Calculated properties

| crystal | symmetry | case | theory | remark | result |
|---|---|---|---|---|---|
| Hf6PtSn | Pm-3 | - | optB88-vdW | - | density of states within about 0.4 eV of the Fermi level 0.957 states/eV per atom |
| Pd2NiTe6 | P-31m | - | TM | - | density of states within about 0.4 eV of the Fermi level 0.495 states/eV per atom |
| InSb-IV | Cmcm | Sn substituting for Sb (6-fold site), 1 in 12 | mBEEF | doubtful | density of states within about 0.4 eV of the Fermi level 0.370 states/eV per atom |
| Sc2ZnAl2 | P4/mbm | - | DFT-LDA | - | density of states within about 0.4 eV of the Fermi level 0.551 states/eV per atom |
| SrPd3P | C2/m | - | r2SCAN meta-GGA | - | density of states within about 0.4 eV of the Fermi level 0.402 states/eV per atom |
| hexagonal close-packed Ru | - | - | GGA-PBEsol | - | density of states within about 0.4 eV of the Fermi level 0.797 states/eV per atom |
| Mg2Ti3AlS8 | R-3m | Vac_S (q = 0) (next to 1 Al, 1 Mg and 2 Ti), 28-atom simulation cell | r2SCAN meta-GGA | - | density of states within about 0.4 eV of the Fermi level 0.326 states/eV per atom; spin polarisation near the Fermi level 78.54 %; net spin moment of the cell 7.992 μB; largest spin moment on one atom 1.100 μB |
| MgSc4C2S | P-6m2 | Vac_Sc (q = 0) (6-fold site), 32-atom simulation cell | OFR2 | - | density of states within about 0.4 eV of the Fermi level 0.372 states/eV per atom |